Computed values

HSE06 hybrid DFT gives rhombohedral AlVO₃ (R3c, rhombohedral) a net magnetic moment of 0.4 μB per atom.

r2SCAN meta-GGA gives Ba3Zr2O6 (I4/mmm) a formation energy of -3.2 eV per atom.